Crystal  Space group  Method  Result  experiment
PdBi2  Pa-3  r²SCAN  ρ_calc 11.19 g/cc; mean nearest-neighbour (NN) spacing 2.799 Å; lattice constant a 6.778 Å; average distance from the Bi site to the atoms in its nearest-neighbour shell 2.799 Å  PdBi2 (froodite, C2/m): density = 11.5 g/cm³ (synthetic, measured)
NaH3N3C3O3Cl  R3m  r²SCAN  ρ_calc 1.651 g/cc; mean nearest-neighbour (NN) spacing 1.283 Å; lattice constant a 8.060 Å; unit cell dimension c 10.05 Å; mean bond length between the Na site and its 3 nearest neighbours 2.203 Å  -
BaAu2P2  I4/mmm  PBEsol  ρ_calc 9.655 g/cc; mean nearest-neighbour (NN) spacing 2.633 Å; lattice constant a 4.546 Å; unit cell dimension c 9.873 Å; mean bond length between the Au site and its 4 nearest neighbours 2.636 Å  -
Ga2B2N3Sb  R3m  PBEsol  ρ_calc 5.797 g/cc; mean nearest-neighbour (NN) spacing 1.745 Å; lattice constant a 3.181 Å; unit cell dimension c 31.86 Å; average distance from the N site to the atoms in its nearest-neighbour shell 1.837 Å  -
tetragonal yttrium scandium gallium carbide YSc2GaC  #123  r²SCAN  ρ_calc 4.431 g/cc; mean nearest-neighbour (NN) spacing 2.470 Å; lattice constant a 4.507 Å; unit cell dimension c 4.807 Å; mean bond length between the C site and its 6 nearest neighbours 2.303 Å  -
trigonal strontium lead copper antimonide SrPbCu2Sb2  #164  r²SCAN  ρ_calc 7.232 g/cc; mean nearest-neighbour (NN) spacing 2.843 Å; lattice constant a 4.475 Å; unit cell dimension c 8.810 Å; mean bond length between the Sb site and its 3 nearest neighbours 2.586 Å  -
orthorhombic Mo2CSi  #44  r²SCAN  ρ_calc 8.051 g/cc; mean nearest-neighbour (NN) spacing 2.157 Å; lattice constant a 2.983 Å; lattice parameter b 7.028 Å; unit cell dimension c 4.564 Å; mean bond length between the Mo site and its 2 nearest neighbours 2.310 Å  -
Nb3Al5  Cmmm  r²SCAN  ρ_calc 5.267 g/cc; mean nearest-neighbour (NN) spacing 2.749 Å; lattice constant a 8.137 Å; lattice parameter b 8.474 Å; unit cell dimension c 3.783 Å; mean bond length between the Nb site and its 12 nearest neighbours 2.858 Å  -
Al4PN2Sb  P-4m2  r²SCAN  ρ_calc 3.720 g/cc; mean nearest-neighbour (NN) spacing 2.080 Å; lattice constant a 3.479 Å; unit cell dimension c 10.65 Å; average distance from the Al site to the atoms in its nearest-neighbour shell 2.068 Å  -
Mg2Rh2P  P4/mbm  r²SCAN  ρ_calc 6.028 g/cc; mean nearest-neighbour (NN) spacing 2.421 Å; lattice constant a 6.053 Å; unit cell dimension c 4.291 Å; mean bond length between the Rh site and its 2 nearest neighbours 2.278 Å  -
monoclinic Sr2Ca2Cd2P2BiSb  #8  HSE06  ρ_calc 4.997 g/cc; mean nearest-neighbour (NN) spacing 2.835 Å; lattice constant a 16.83 Å; lattice parameter b 4.467 Å; unit cell dimension c 7.718 Å; lattice angle β of the conventional cell 90.38 deg  -
Ga2Si4O11  P-1  r2SCAN+D3(BJ)  ρ_calc 3.121 g/cc; mean nearest-neighbour (NN) spacing 1.640 Å; lattice constant a 5.263 Å; lattice parameter b 5.269 Å; unit cell dimension c 9.478 Å; mean bond length between the Ga site and its 5 nearest neighbours 1.892 Å  -